Computed values

Hf4C2SbAs (space group P-6m2), Zr substituting for Hf (site 1 of 2), 1 in 16 by WC -> density of electronic states g(E) within roughly 0.4 eV on either side of the Fermi level 0.434 states/eV per atom
Nb3Te4 (space group P63/m), Sc substituting for Nb, 16.7% Sc by WC -> density of electronic states g(E) within roughly 0.4 eV on either side of the Fermi level 0.497 states/eV per atom
Ta2V2Si4AsP3 (space group I4mm) by PBEsol -> density of electronic states g(E) within roughly 0.4 eV on either side of the Fermi level 0.260 states/eV per atom, formation energy referenced to the P4mm phases of TaVSi2As2 and TaVSi2P2 17.73 meV atom⁻¹
Ca2Rh3As (space group R-3m, No. 166), neutral H in an interstitial position (H_i), calculated in a cell of 24 atoms by revTPSS -> density of electronic states g(E) within roughly 0.4 eV on either side of the Fermi level 0.520 states/eV per atom
NiBi2O6 (space group Pnnm, No. 58), neutral missing O atom (v_O) (site 1 of 2), calculated in a cell of 36 atoms by r²SCAN -> density of electronic states g(E) within roughly 0.4 eV on either side of the Fermi level 0.201 states/eV per atom
Ca2ScPt7P3 (space group I-4m2, No. 119), neutral interstitial Sc (Sc_i), calculated in a cell of 26 atoms by BEEF-vdW -> density of electronic states g(E) within roughly 0.4 eV on either side of the Fermi level 0.344 states/eV per atom
ScRh2CoC (space group P4/mmm, No. 123) by r2SCAN+SOC -> density of electronic states g(E) within roughly 0.4 eV on either side of the Fermi level 0.387 states/eV per atom
Hf6C5O (space group C2/m, No. 12) by HISS (remark: doubtful) -> density of electronic states g(E) within roughly 0.4 eV on either side of the Fermi level 0.164 states/eV per atom
TaNb2W8 (space group C2/m) by vdW-DF-cx -> density of electronic states g(E) within roughly 0.4 eV on either side of the Fermi level 0.440 states/eV per atom
Ra2LuMoO6 (space group Fm-3m, No. 225) by r²SCAN -> density of electronic states g(E) within roughly 0.4 eV on either side of the Fermi level 0.419 states/eV per atom
La6SiP2S3 (space group C2/m), neutral Si-on-P antisite, 36-atom cell by r²SCAN -> density of electronic states g(E) within roughly 0.4 eV on either side of the Fermi level 0.298 states/eV per atom
ZrS (space group P4/nmm, No. 129), P-on-S substitution (P_S), 1 in every 16 substituted by PBEsol -> density of electronic states g(E) within roughly 0.4 eV on either side of the Fermi level 0.587 states/eV per atom
Ti2RuPt5 (space group Pbam, No. 55), neutral Ti antisite on the Pt site (Ti_Pt) (site 3 of 3), calculated in a cell of 32 atoms by HSE06 -> density of electronic states g(E) within roughly 0.4 eV on either side of the Fermi level 0.360 states/eV per atom
CuAl5 (space group P4/mmm) by r²SCAN -> density of electronic states g(E) within roughly 0.4 eV on either side of the Fermi level 0.329 states/eV per atom
Hf2CuNi5 (space group Pmm2, No. 25) by HSE06 -> density of electronic states g(E) within roughly 0.4 eV on either side of the Fermi level 0.362 states/eV per atom
TiV2MoN4 (space group P3m1) by LDA -> density of electronic states g(E) within roughly 0.4 eV on either side of the Fermi level 0.435 states/eV per atom
SrCa2ZnN (space group Pmmm, No. 47) by optB88-vdW -> density of electronic states g(E) within roughly 0.4 eV on either side of the Fermi level 0.708 states/eV per atom
TiTa2Nb5 (space group I4/mmm, No. 139), vanadium-on-Ti substitution, 1 in every 4 substituted by r2SCAN+SOC -> density of electronic states g(E) within roughly 0.4 eV on either side of the Fermi level 1.446 states/eV per atom
LiTl2TiCl6 (space group R-3, No. 148), In-on-Tl substitution (In_Tl), 1 in every 8 substituted by PBEsol -> density of electronic states g(E) within roughly 0.4 eV on either side of the Fermi level 0.398 states/eV per atom, spin polarization near E_F 97.73 %, total magnetic moment per cell 4 Bohr magnetons, maximum spin magnetic moment on a single atom 0.831 Bohr magnetons
Ta3WS7Se (space group Cm, No. 8), neutral missing Ta atom (v_Ta) (site 3 of 3), calculated in a cell of 36 atoms by rev-vdW-DF2 -> density of electronic states g(E) within roughly 0.4 eV on either side of the Fermi level 0.508 states/eV per atom
Zr2WTiTe8 (space group P-1, No. 2), Ta-on-Zr substitution (Ta_Zr), 1 in every 6 substituted by r2SCAN+SOC -> density of electronic states g(E) within roughly 0.4 eV on either side of the Fermi level 0.480 states/eV per atom
Rh6SnSb (space group Fm-3m, No. 225) by vdW-DF2 -> density of electronic states g(E) within roughly 0.4 eV on either side of the Fermi level 0.959 states/eV per atom
ordered ScTe0.75Se0.25 (space group Pm-3m, No. 221) by r²SCAN -> density of electronic states g(E) within roughly 0.4 eV on either side of the Fermi level 0.777 states/eV per atom
L12 FePd3 (space group Pm-3m), Ni substituting for Fe, 25% Ni by LDA -> density of electronic states g(E) within roughly 0.4 eV on either side of the Fermi level 1.170 states/eV per atom, spin polarization near E_F -36.08 %, total magnetic moment per cell 13.55 Bohr magnetons, maximum spin magnetic moment on a single atom 3.156 Bohr magnetons